r²SCAN run on Al2InO6Sc [R3] (remark: doubtful: it includes the strain energy of another functional's geometry) finished: ΔH_mix relative to ScAlO3 (R32) and InAlO3 (R32) = -0.852 meV atom⁻¹